First-principles data

low-density non-crystalline InGaZnO4 (mass density 5.24 g/cm³), Zn atom (bonded to 4 O at 1.91 to 2.03 Å), no defects, quench #5; LAK on r2SCAN geometries (remark: such values missed their lab check; a learned potential made the glass); ⁶⁷Zn NMR quadrupolar coupling parameter C_Q 35.4 MHz